B-doped wurtzite Al₀.₇₅Sc₀.₂₅N with B on 4.17% of cation sites, stress-free, one Al₃₄Sc₁₂B₂N₄₈ SQS, homogeneous ferroelectric reversal along the path through the layered-hexagonal nonpolar reference | HSE06 on r2SCAN+rVV10 geometries (remark: not checked against measurements) | ΔE_sw (switching barrier): 126.6 meV per formula unit